First-principles data

crystal & space group & theory & result \\
\hline
VMoRh3 & C2/c & r2SCAN & closest V–Rh contact distance 2.61 Å; closest Mo–Rh contact distance 2.64 Å; shortest Rh–Rh bond length 2.70 Å \\
Co2FeSi & P4/mmm & r2SCAN & closest Co–Fe contact distance 2.43 Å; closest Co–Si contact distance 2.43 Å \\
ScTi2GaN & P4/mmm & r2SCAN & closest Ti–N contact distance 2.05 Å; closest Sc–N contact distance 2.18 Å; closest Sc–Ga contact distance 2.90 Å \\
Ba3Pd7Ga2 & R-3m & r2SCAN & closest Pd–Ga contact distance 2.52 Å; shortest Pd–Pd bond length 2.84 Å; closest Ba–Ga contact distance 3.33 Å; closest Ba–Pd contact distance 3.35 Å \\
MnP4O12 & P2_1/c & r2SCAN+U & closest P–O contact distance 1.45 Å; closest Mn–O contact distance 1.86 Å \\
Sr4Mg6F19 & I23 & r2SCAN & closest Mg–F contact distance 1.96 Å; closest Sr–F contact distance 2.59 Å \\
AcCrO4 & I4_1/amd & r2SCAN+U & closest Cr–O contact distance 1.70 Å; closest Ac–O contact distance 2.57 Å \\
LaYB12 & P4/mmm & r2SCAN & shortest B–B bond length 1.62 Å; closest Y–B contact distance 3.01 Å; closest La–B contact distance 3.03 Å \\
HfNbMn & Imma & r2SCAN & shortest Mn–Mn bond length 2.62 Å; shortest Nb–Nb bond length 2.67 Å; closest Hf–Nb contact distance 3.09 Å \\
LaNiPdAl & P-3m1 & r2SCAN & closest Ni–Al contact distance 2.51 Å; closest Pd–Al contact distance 2.57 Å; closest La–Ni contact distance 2.74 Å \\
Zr4RhCu & Cmmm & r2SCAN & closest Zr–Rh contact distance 2.84 Å; closest Zr–Cu contact distance 2.85 Å \\
C11H20N2O2 & Pc & r2SCAN+rVV10 & closest H–N contact distance 1.02 Å; closest C–H contact distance 1.09 Å; closest C–O contact distance 1.22 Å; closest C–N contact distance 1.35 Å \\
SrPdF6 & R-3 & r2SCAN & closest Pd–F contact distance 1.92 Å; closest Sr–F contact distance 2.69 Å \\
PbCeTeO6 & P-31c & r2SCAN & closest Te–O contact distance 1.94 Å; closest Ce–O contact distance 2.27 Å; closest Pb–O contact distance 2.58 Å \\
Ba2SrBi6Ta6O27 & Immm & r2SCAN & closest Ta–O contact distance 1.86 Å; closest Bi–O contact distance 2.25 Å; closest Sr–O contact distance 2.67 Å; closest Ba–O contact distance 2.76 Å \\
ZnGa4Al5 & Pmmm & r2SCAN & closest Zn–Al contact distance 2.77 Å; shortest Al–Al bond length 2.84 Å; shortest Ga–Ga bond length 2.84 Å \\
GdS2Br2 & P-1 & r2SCAN+rVV10 & shortest S–S bond length 1.99 Å; closest Gd–Br contact distance 2.81 Å \\
NdMgSi2 & I4_1/amd & r2SCAN & shortest Si–Si bond length 2.31 Å; closest Mg–Si contact distance 2.76 Å; closest Nd–Si contact distance 3.11 Å \\
Ca2CuO2Cl2 & I4/mmm & r2SCAN+U & closest Cu–O contact distance 1.93 Å; closest Ca–O contact distance 2.48 Å; closest Cu–Cl contact distance 2.74 Å \\
Na3MnRh3O8 & R-3m & r2SCAN+U & closest Mn–O contact distance 1.93 Å; closest Rh–O contact distance 2.05 Å; closest Na–O contact distance 2.36 Å \\
Mg8Rh2Zn & C2/m & r2SCAN & closest Mg–Rh contact distance 2.66 Å; closest Mg–Zn contact distance 2.80 Å \\
PrMgSi2 & I4_1/amd & r2SCAN & shortest Si–Si bond length 2.32 Å; closest Mg–Si contact distance 2.77 Å; closest Pr–Si contact distance 3.12 Å \\
Ba2Pd3CuSn4 & P-4m2 & r2SCAN & closest Cu–Sn contact distance 2.68 Å; closest Pd–Sn contact distance 2.68 Å; closest Ba–Pd contact distance 3.56 Å \\
Na2P3 & Fmmm & r2SCAN & shortest P–P bond length 2.16 Å; closest Na–P contact distance 3.07 Å \\
Mg3(PO4)2·8H2O & C2/c & r2SCAN+rVV10 & closest H–O contact distance 0.98 Å; closest P–O contact distance 1.54 Å; closest Mg–O contact distance 2.02 Å \\
CaSi & Cmcm & r2SCAN & shortest Si–Si bond length 2.40 Å; closest Ca–Si contact distance 3.08 Å \\
MnTe2 & R-3m & r2SCAN+rVV10 & closest Mn–Te contact distance 2.72 Å \\
Zr6RhSn2 & P-62m & r2SCAN & closest Zr–Rh contact distance 2.67 Å; closest Zr–Sn contact distance 3.02 Å \\
RuAsSe & P2_1 & r2SCAN & closest Ru–As contact distance 2.39 Å; closest Ru–Se contact distance 2.42 Å \\
C18H20N4O8 & P-1 & r2SCAN+rVV10 & closest H–N contact distance 1.02 Å; closest H–O contact distance 1.05 Å; closest C–H contact distance 1.08 Å; closest C–O contact distance 1.22 Å; closest C–N contact distance 1.33 Å \\
Nb4Mn2In5 & P2/m & r2SCAN & closest Nb–Mn contact distance 2.50 Å; closest Mn–In contact distance 2.77 Å; shortest In–In bond length 2.93 Å \\
LaAu3Zn2 & Cmcm & r2SCAN & closest Au–Zn contact distance 2.55 Å; closest La–Au contact distance 3.17 Å \\